Task: estimate the DFT-LDA result for a (1 0 0) slab of Cd₂ZnSeTe₂ (No. 36) (19.8 Å film).
Answer: theoretical lowest direct bandgap 0.981 eV